DFT results

Calculations on cubic Co$_4$NiTa (space group F$\bar{4}$3m) with EAM (force field) yield a lowest zone-center optical phonon frequency (negative if imaginary) of -54.50 1/cm.
With PET-MAD-S 1.6 (machine-learned potential), we obtain for rhombohedral Ga$_7$P$_2$As$_3$Sb$_2$ (space group R3m) (at the lattice parameters of In$_7$P$_2$As$_3$Sb$_2$) a lowest zone-center optical phonon frequency (negative if imaginary) of 32.53 1/cm.
Calculations on tetragonal PdMg$_2$ (space group I4/mcm) with PBEsol yield a lowest zone-center optical phonon frequency (negative if imaginary) of 109.6 1/cm, a basal-plane ρ$_e$-ph at 300 K of 6.248 uOhm cm, a ρ$_c$ (phonon-limited, 300 K) of 12.37 uOhm cm, a λ$_{ep}$ of 0.194 and an electron mean free path at 300 K of 20.70 nm.
With vdW-DF-cx, we obtain for Rb2ZnF6 (space group Fm-3m) (on the lattice of Rb2HgF6) a lowest zone-center optical phonon frequency (negative if imaginary) of 79.27 1/cm.
Calculations on monoclinic Nb$_2$Sc$_5$O$_{12}$ (space group C2/m) with r2SCAN yield a lowest zone-center optical phonon frequency (negative if imaginary) of 100.6 1/cm.
With MACE-MPA-0+D3(BJ) (machine-learned potential), we obtain for 1T-hafnium diselenide a lowest zone-center optical phonon frequency (negative if imaginary) of 121.6 1/cm.
Calculations on tetragonal Cu$_2$LiPSe$_4$ (space group I$\bar{4}$2m) with r2SCAN yield a lowest zone-center optical phonon frequency (negative if imaginary) of 49.93 1/cm.
Calculations on tetragonal RuSrBa$_2$O$_6$ (space group I4/m) (under biaxial strain of -1% in the (001) plane) with r2SCAN (remark: not the ground state) yield a lowest zone-center optical phonon frequency (negative if imaginary) of 66.03 1/cm.